DFT results

| crystal | space group | system | functional | remark | result |
|---|---|---|---|---|---|
| InAl3P4 | P-43m, No. 215 | Si-for-P substitution (Si_{P}), ordered phase of the alloy | r2SCAN | this charge state isn't settled | Q_Bader(Si), q = +1 -1.55 e |
| Ga7AlAs8 | F-43m, No. 216 | Si-for-Al substitution (Si_{Al}), ordered phase of the alloy | r2SCAN | - | Q_Bader(Si), q = +1 1.18 e |
| amorphous SiO2 with 1.4 free OH per nm² | - | top Si atom (originally bonded to 4 O) carrying 1 OiPr (the surface has 1 H on its O atoms), 1.45 nm² cell | r²SCAN+rVV10 | a state may be metastable; another Si also takes a fifth neighbour, which the equation doesn't show; one patch of a glass that a learned potential made; the site is in a strained three-membered ring; the surface is metastable, as it has a lower form | Si Bader charge 3.33 e; outward movement of the Si atom -0.32 Å |